rev-vdW-DF2 gives SnGeSSe3 [P21/m] (+4.5% biaxial strain in the (100) plane) (remark: doubtful: it relaxed to a cell whose proportions differ from the given one's by over 8%) a strain energy of 28.90 meV per atom and an average in-plane normal stress (+ tensile, − compressive) of 3.855 GPa. MACE-MPA-0 (machine-learned potential) gives rocksalt columbium carbide (shear strain of +1.12% between the [110] and [001] directions) a strain energy of 0.629 meV per atom and a shear stress τ of 1.575 GPa. PET-OMAD-S (machine-learned potential) gives In3Pd4 [#148] (uniaxial strain ε = +1.5% along [1-100]) a strain energy of 0.467 meV per atom and a uniaxial stress σ (positive in tension) of 0.640 GPa. GFN1-xTB (tight binding) predicts that HgPb5Se6 [#12] (ε_biax = -1.5% in the (001) plane) has a strain energy of 3.253 meV per atom and an average in-plane normal stress (+ tensile, − compressive) of -1.350 GPa. MS-PBEl predicts that YLiCs2I6 [#225] (under uniaxial strain of +2% in the [110] direction, other dimensions fixed) has a strain energy of 1.185 meV per atom and a uniaxial stress σ (positive in tension) of 0.361 GPa. PET-OMAD-S (machine-learned potential) predicts that Sc2Se3 (scandium sesquiselenide) [#70] (ε_biax = +1% in the (001) plane) has a strain energy of 1.432 meV per atom and an average in-plane normal stress (+ tensile, − compressive) of 0.975 GPa. GGA-PBEsol predicts that Rb2TeSeS4 [P1] (-1.2% uniaxial strain along [001]) has a strain energy of 0.193 meV per atom and a uniaxial stress σ (positive in tension) of -0.173 GPa. PET-MAD-S 1.6+D3(BJ) (machine-learned potential) predicts that Ga5InP2Sb4 [#156] (+1.5% biaxial strain in (0001), no Poisson relaxation) has a strain energy of 4.784 meV per atom and an average in-plane normal stress (+ tensile, − compressive) of 1.868 GPa. r²SCAN predicts that Sc2MgGeN4 [#121] (uniaxial strain ε = -0.5% along [100]) has a strain energy of 0.106 meV per atom and a uniaxial stress σ (positive in tension) of -0.426 GPa. MACE-MPA-0 (machine-learned potential) gives Cr3Si-type PtMo3 (ε_biax = +1% in the (001) plane) a strain energy of 4.466 meV per atom and an average in-plane normal stress (+ tensile, − compressive) of 4.458 GPa. PET-OMat-S+D3(BJ) (machine-learned potential) predicts that C2H12Ga2N2 [#14] (shear strain of +2.25% between the [001] and [010] directions) has a strain energy of 0.155 meV per atom and a shear stress τ of 0.201 GPa. PET-MAD-S 1.6 (machine-learned potential) predicts that Sn2NiCoIn2 [#160] (ε_biax = +1.6% in the (11-20) plane) has a strain energy of 4.761 meV per atom and an average in-plane normal stress (+ tensile, − compressive) of 2.413 GPa. MS0 gives tiemannite (mercury(II) selenide) (shear strain of +3.6% between the [110] and [001] directions) a strain energy of 2.743 meV per atom and a shear stress τ of 0.843 GPa. MS-PBEl gives V2RbCsN4 [#216] (ε_biax = -1.2% in the (001) plane) a strain energy of 2.260 meV per atom and an average in-plane normal stress (+ tensile, − compressive) of -1.534 GPa. PET-OMAD-S (machine-learned potential) gives Ir2SrSi2 [#139] (uniaxial strain ε = -1.5% along [100]) a strain energy of 2.840 meV per atom and a uniaxial stress σ (positive in tension) of -3.369 GPa. MEAM (force field) predicts that MnFe3 [Pmma] (+3% uniaxial strain along [100]) has a strain energy of 6.634 meV per atom and a uniaxial stress σ (positive in tension) of 5.954 GPa. MS0 gives ordered Mg0.25Hg0.75S [#160] (+2.4% biaxial strain in (0001), no Poisson relaxation) a strain energy of 11.19 meV per atom and an average in-plane normal stress (+ tensile, − compressive) of 2.962 GPa. r²SCAN predicts that hexagonal SrNiO3 [P63/mmc] (+3% uniaxial strain along [1-100]) has a strain energy of 5.236 meV per atom and a uniaxial stress σ (positive in tension) of 4.582 GPa. PET-MAD-S 1.6 (machine-learned potential) gives CdBa2Se2F2 [#115] (shear strain of +2.4% between the [100] and [001] directions) a strain energy of 1.434 meV per atom and a shear stress τ of 0.757 GPa. PET-MAD-S 1.6 (machine-learned potential) gives YSc3N2 [#194] (ε_biax = +1.2% in the (0001) plane) a strain energy of 3.684 meV per atom and an average in-plane normal stress (+ tensile, − compressive) of 2.877 GPa. optPBE-vdW predicts that SnGe3Si6 [Imm2] (+0.75% shear strain between [001] and [010]) has a strain energy of 0.240 meV per atom and a shear stress τ of 0.446 GPa. MACE-MPA-0 (machine-learned potential) predicts that MoTi3N4 [#166] (+3% biaxial strain in (0001), no Poisson relaxation) has a strain energy of 29.31 meV per atom and an average in-plane normal stress (+ tensile, − compressive) of 14.97 GPa. MACE-MPA-0 (machine-learned potential) gives Al3Co2W3 [#189] (ε_biax = +1.2% in the (11-20) plane) a strain energy of 2.684 meV per atom and an average in-plane normal stress (+ tensile, − compressive) of 2.571 GPa. WC gives antiperovskite SnBa3O [#221] (under uniaxial strain of +3% in the [001] direction, other dimensions fixed) a strain energy of 6.705 meV per atom and a uniaxial stress σ (positive in tension) of 2.149 GPa.